Simulation summary

Within ωB97X-D3(BJ), gaseous GaMeBr2⁺ (doublet, cation of: dibromo(methyl)gallium) is found to have a distance between Ga and C of 1.918 Å, a Ga–Br distance (center to ligand) of 2.325 Å, a θ_Br-Ga-Br of 78 degrees and an angle between the Ga–Br and Ga–C bonds of 141 degrees. Within PBEsol ΔSCF on r2SCAN+rVV10 geometries, a surface O atom (bonded to H and Hf, and to Hf of the adsorbate; level with the adsorbate-free surface's top heavy atom; one of 2 alike) beside intact adsorbed HfI4 on amorphous HfO2 bearing 6.7 OH groups per square nanometer (adsorbed at a surface density of 0.84 × 10¹⁴ per cm²) (remark: its lab check passed, but had no case like this; one small patch, and a learned potential made the glass) is found to have an O 1s core ionization energy (relative to the vacuum level of the surface with no adsorbate, calibrated using one experimental peak) of 536.41 eV and an E_B(O 1s) − E_B(substrate O 1s) of 1.89 eV.